First-principles data

Within DFT (r2SCAN), Ca3AlN3 [Cmcm] is found to have a formation energy from the elements of -1.1 eV/atom. CsYZn2Cl8 [R-3] was studied in r2SCAN+rVV10, where its formation energy from the elements equals -2.0 eV/atom. Within DFT (r2SCAN), Ti2ZnAl3 [Cmmm] is found to have a formation energy from the elements of -0.4 eV/atom. Pd3PtCu3 [R-3] was studied in DFT (r2SCAN), where its formation energy from the elements equals -0.1 eV/atom.